Computed values

compound & symmetry & system & theory & remark & result & experiment \\
\hline
Cu2HgPbSe2Te2 & C2 & - & GGA-PBEsol & - & DOS within ~0.2 eV of EF 0.286 states/eV per atom & - \\
ordered Ag3Al0.5Ga1.5 & Cm & - & TM & doubtful & DOS within ~0.2 eV of EF 0.333 states/eV per atom & - \\
gold monosulfide & Fm-3m & - & HSE06+D3(BJ) & - & DOS within ~0.2 eV of EF 0.360 states/eV per atom; ⟨vF⟩ 12.04 10⁵ m/s & - \\
AgAl4CoRh2 & R-3m & - & HSEsol & - & DOS within ~0.2 eV of EF 0.365 states/eV per atom & - \\
TiVMo2O6 & R3 & +2% uniaxial strain along [0001] & r²SCAN & - & DOS within ~0.2 eV of EF 0.357 states/eV per atom; maximum local spin moment 1.629 Bohr magnetons; uniaxial stress σ (positive in tension) 3.417 GPa & - \\
manganese aluminum & Pm-3m & - & MS1 & - & DOS within ~0.2 eV of EF 0.538 states/eV per atom; ⟨vF⟩ 5.355 10⁵ m/s; spin polarization near the Fermi level -31.46 %; maximum local spin moment 3.169 Bohr magnetons & MnAl (τ, P4/mmm): ordered moment 1.94 μB (for Mn) \\
V7Zn & I4/mmm & - & SG4 & - & DOS within ~0.2 eV of EF 1.400 states/eV per atom & - \\
AgBr6Fr2 & Fm-3m & - & GGA-PBEsol & - & DOS within ~0.2 eV of EF 0.374 states/eV per atom & - \\
Ga2GeN & P6_3/mmc & at 6 GPa & r²SCAN & - & DOS within ~0.2 eV of EF 0.296 states/eV per atom & - \\
AgAl3Ba2Cd4 & P-4m2 & - & GGA-PBEsol & - & DOS within ~0.2 eV of EF 0.520 states/eV per atom & - \\
AgCuPd8 & P4/m & - & r²SCAN & - & DOS within ~0.2 eV of EF 1.551 states/eV per atom & - \\
AlNbW6 & R-3m & - & r²SCAN & - & DOS within ~0.2 eV of EF 0.576 states/eV per atom; shear modulus (VRH average) 110.7 GPa; Young's modulus E in the Hill approximation 291.9 GPa; C11 433.8 GPa; C12 205.8 GPa; C13 172.0 GPa & - \\
HfFe4Al & F-43m & spins tetrahedral & vdW-DF2 & - & DOS within ~0.2 eV of EF 1.427 states/eV per atom; maximum local spin moment 0.859 Bohr magnetons; energy relative to the FM-initialized state 113.8 meV per Fe atom & - \\
BaInO3 & Pm-3m & - & LDA & - & DOS within ~0.2 eV of EF 0.884 states/eV per atom; shear modulus (VRH average) 57.80 GPa; Young's modulus E in the Hill approximation 150.5 GPa; C11 241.6 GPa; C12 69.03 GPa; C44 43.98 GPa & - \\
CaAg2AlSe4 & I222 & - & LDA & - & DOS within ~0.2 eV of EF 0.312 states/eV per atom & - \\
Cr6GaGe & Pm-3 & +2.4% biaxial strain in the (001) plane, other dimensions held & GGA-PBEsol & - & DOS within ~0.2 eV of EF 0.803 states/eV per atom; strain energy 21.84 meV per atom; ⟨σ∥⟩ (tension positive) 12.56 GPa & - \\
NaCl-type neptunium monosulfide & - & - & PBEsol+SOC & doubtful: the average over energy may be far from the value at the Fermi level itself, and can even change the other way & DOS within ~0.2 eV of EF 2.580 states/eV per atom & - \\
zirconium disilicide & Cmcm & - & r²SCAN & - & DOS within ~0.2 eV of EF 0.234 states/eV per atom & - \\
GeNi3SiTi & P-6m2 & at 6 GPa & WC & - & DOS within ~0.2 eV of EF 0.704 states/eV per atom & - \\
AuHf3N & Pm-3m & -2% biaxial strain in the (110) plane & r2SCAN+D3(BJ)-ATM & - & DOS within ~0.2 eV of EF 0.524 states/eV per atom; strain energy 14.00 meV per atom; ⟨σ∥⟩ (tension positive) -6.916 GPa & - \\
GaMgZn & I4mm & - & MS0 & doubtful: it relaxed to a cell whose proportions differ from the given one's by over 8% & DOS within ~0.2 eV of EF 0.304 states/eV per atom; ⟨vF⟩ 12.84 10⁵ m/s & - \\
Al2C2Nb3W & P3m1 & - & HSE12s & - & DOS within ~0.2 eV of EF 0.299 states/eV per atom; shear modulus (VRH average) 132.2 GPa; Young's modulus E in the Hill approximation 326.0 GPa; C11 360.0 GPa; C12 93.54 GPa; C13 148.8 GPa & - \\
FeB4 & Pnnm & +3% uniaxial strain along [010], other dimensions held & OFR2 & - & DOS within ~0.2 eV of EF 0.353 states/eV per atom; strain energy 14.16 meV per atom; uniaxial stress σ (positive in tension) 20.95 GPa & - \\
B2CeTi2 & I4/mmm & - & GGA-PBEsol & - & DOS within ~0.2 eV of EF 1.194 states/eV per atom & - \\